Calculated properties

Zr on La's site in La2Ag2O2TeSe [P4mm] (site 1b at 0.5 0.5 0.6, in the growth that favours it most) was studied in r2SCAN with HSE06 band edges, where its formation energy with Fermi level at valence band top (charge +1) equals 0.29 eV, its formation energy with Fermi level at valence band top (charge 0) equals 2.06 eV and its formation energy with Fermi level at valence band top (charge -1) equals 4.17 eV.
The (103) face of Sr2Fe2OSe2F2 [I4/mmm] (Se-terminated, with F beneath, from the bulk band edges) was studied in r²SCAN, where its electron affinity equals 3.21 eV.
The point defect Zn_Ba in Ba2ZnN2 [I4/mmm] was studied in r2SCAN with HSE06 band edges, where its transition level above valence band (+2/0) equals 0.15 eV and its transition level below conduction band (+2/0) equals 1.13 eV.
The (10-10) surface of TiCoGe [P-62m] (ending in Co over Ge and, on the other side, ending in TiCoGe over Co) was studied in r²SCAN, where its mean surface energy equals 2.33 J/m² and its mean tensile surface stress averaged over directions equals 2.3 N/m.
Within r2SCAN+rVV10 with HSE06 band edges, the point defect Cd_In in ZB indium monoarsenide is found to have a transition level above valence band (0/-1) of 0.02 eV and a transition level below conduction band (0/-1) of 0.40 eV. In experiments on InAs (F-43m), the defect level above the valence band is 11 meV, or 0.011 eV (for Cd, acceptor).
Within r²SCAN, the Hf_Zr–F_i center in monoclinic zirconium(IV) oxide (remark: Hf_Zr–F_i(+1) can rearrange into a lower defect; Hf_Zr–F_i can rearrange into a lower defect; F_i(+1) can rearrange into a lower defect; F_i can rearrange into a lower defect) is found to have a binding energy (positive if they attract) (Hf_Zr(0) + F_i(+1) → Hf_Zr–F_i(+1)) of 0.02 eV.
Within r²SCAN, the C_O–Li_i center in monoclinic gallium sesquioxide is found to have a metastable transition level above valence band (+2/+1) of 0.87 eV, a metastable transition level above valence band (+1/0) of 2.74 eV and a metastable transition level above valence band (0/-1) of 2.11 eV.
O on P's site in SrP2 [P21/c] (site 4e at 0.29 0.63 0.93, in the growth that favours it most) was studied in r2SCAN with HSE06 band edges (remark: further charges may be stable), where its formation energy with Fermi level at valence band top (charge +1) equals 1.24 eV and its formation energy with Fermi level at valence band top (charge -1) equals 2.56 eV.
Within r2SCAN with HSE06 band edges, the point defect Vac_Sr in brownmillerite Sr2ScGaO5 (remark: further charges may be stable) is found to have a transition level above valence band (+2/0) of 0.18 eV, a transition level below conduction band (+2/0) of 4.32 eV, a transition level above valence band (-1/-2) of 1.05 eV and a transition level below conduction band (-1/-2) of 3.45 eV.
The (010) face of TNSe (Ta2NiSe5) [Cmcm] (terminated by 2 Se, with 2 Se and Se beneath) was studied in r2SCAN+rVV10, where its work function equals 5.11 eV.
Within r²SCAN, the (001) face of BaCoRhGe2 [I-4m2] (terminated by a half-occupied layer of Ba, with Ge beneath) is found to have an outer atoms move out from slab middle (Ba) of -0.30 Å.
silicon ditelluride (SiTe2) [P-3m1] was studied in r2SCAN+rVV10, where its exfoliation energy equals 18.6 meV/Å², its exfoliation energy equals 77 meV/atom, its layer states at Fermi level equals 0.52 per eV per atom, its layer work function equals 5.07 eV and its layer thickness between outermost nuclei equals 3.21 Å.
The point defect Vac_S in Cs3Tb2DyS6 [C2/m] (site 4i at 0.23 0 0.68, in the growth that favours it most) was studied in r2SCAN+rVV10 with HSE06 band edges (remark: further charges may be stable), where its formation energy with Fermi level at valence band top (charge +2) equals -3.44 eV, its formation energy with Fermi level at valence band top (charge +1) equals -1.55 eV and its formation energy with Fermi level at valence band top (charge 0) equals 1.38 eV.
S on O's site in TiO2-II [Pbcn] was studied in DD-RSH-CAM (remark: further charges may be stable), where its transition level above valence band (+4/0) equals 2.99 eV and its transition level below conduction band (+4/0) equals 1.89 eV.
Within r²SCAN, the (110) face of beta-triboron silicide (B-terminated, with 2 B beneath, from the bulk band edges) is found to have an ionization energy of 4.89 eV.
Within r²SCAN, Nb3VO8 [Cm] is found to have a site moments (V) of 1.77 μB.
Within HSE06, the Si_Hf–Si_Hf center in ordered Hf0.5Zr0.5O2 [Pc] (an ordered alloy) is found to have a metastable transition level above valence band (0/-1) of 5.21 eV and a metastable transition level below conduction band (0/-1) of 0.38 eV.
The (110) face of Na2Li2B2O5 [Cmcm] (terminated by a half-occupied layer of Na, with Na beneath) was studied in r²SCAN, where its outer atoms move out from slab middle (Na) equals -0.28 Å.
The point defect H_i in BaAu2SnS4 [C2221] was studied in r2SCAN+rVV10 with HSE06 band edges, where its transition level above valence band (+1/0) equals 0.80 eV, its transition level below conduction band (+1/0) equals 0.68 eV, its transition level above valence band (0/-1) equals 1.05 eV and its transition level below conduction band (0/-1) equals 0.43 eV.
Within r²SCAN, the (111) face of TiRhIrZn [F-43m] (terminated by a half-occupied layer of Rh, with Ti beneath and, on the other side, terminated by a half-occupied layer of Rh, with Zn beneath) is found to have a mean surface energy of 2.71 J/m² and a mean tensile surface stress averaged over directions of 1.7 N/m.
The (001) face of Ge7Si25 [P1] (terminated by 4 Si, with 4 Si, 4 Si and Ge2Si2 beneath, from the bulk band edges) was studied in r²SCAN, where its electron affinity equals 4.56 eV.
The (100) face of Ba3Er2Cu2PtO10 [C2/m] (ErO2-terminated, with O beneath) was studied in r²SCAN, where its outer atoms move out from slab middle (O) equals -0.15 Å and its outer atoms move out from slab middle (Er) equals -0.35 Å.
The point defect Vac_Ba in BaGa(BO3)F2 [P63/m] was studied in r2SCAN with HSE06 band edges, where its zero phonon line (electron capture at charge -1) equals 5.16 eV, its relaxation energy (electron capture at charge -1) equals 1.47 eV, its mean phonon energy (electron capture at charge -1) equals 86 meV, its lower bound on the Huang Rhys factor (electron capture at charge -1) equals 17.1, its classical barrier to nonradiative capture (electron capture at charge -1) equals 2.31 eV and its emission peak if radiative (electron capture at charge -1) equals 3.69 eV.
B on Si's site in Ca2Mg2GeSi [P4mm] was studied in r2SCAN with HSE06 band edges, where its transition level above valence band (0/-1) equals 0.01 eV and its transition level below conduction band (0/-1) equals 0.48 eV.
Within r²SCAN, C on Al's site next to interstitial H in α-Al2O3 [R-3c] is found to have a binding energy (positive if they attract) (C_Al(-1) + H_i(+1) → C_Al–H_i(0)) of 4.12 eV.
Within r2SCAN with HSE06 band edges, the point defect Sn_In in YInF6 [Fm-3m] (in the growth that favours it most) is found to have a formation energy with Fermi level at valence band top (charge +1) of -5.02 eV, a formation energy with Fermi level at valence band top (charge 0) of 1.43 eV and a formation energy with Fermi level at valence band top (charge -1) of 7.45 eV.
The Mg_Hf–H_i center in m-hafnium(IV) oxide was studied in HSE06 (remark: the host may rearrange around Mg_Hf–H_i(+1); the host may rearrange around Mg_Hf(+2)), where its binding energy (positive if they attract) (Fermi level at the host's own trapped hole's level) equals -0.09 eV.
Within r2SCAN with HSE06 band edges, La on Ba's site in Ba2Ca(BO3)2 [C2/m] is found to have a unpaired electrons (charge +1) of 0.00 and a unpaired electrons (charge 0) of 1.
The point defect Ca_Bi in CaBi6V4O20 [P-1] (site 2i at 0.42 0.79 0.07) was studied in HSE06, where its transition level above valence band (+1/-1) equals 0.37 eV and its transition level below conduction band (+1/-1) equals 3.61 eV.
Within r²SCAN, a disordered solid solution of BaZr0.75Nb0.25O3 [Pm-3m] is found to have a mean nearest neighbour distances (Zr–O) of 2.10 Å and a mean nearest neighbour distances (Nb–O) of 2.05 Å.
Within r2SCAN with HSE06 band edges, the point defect Al_Ti in Ba2ZrTiO6 [Fm-3m] is found to have a transition level above valence band (0/-1) of 0.59 eV and a transition level below conduction band (0/-1) of 3.28 eV.
The point defect Va_V (q = 0) in V3Fe [Pm-3n] (V-rich) was studied in r²SCAN, where its formation energy equals 3.36 eV.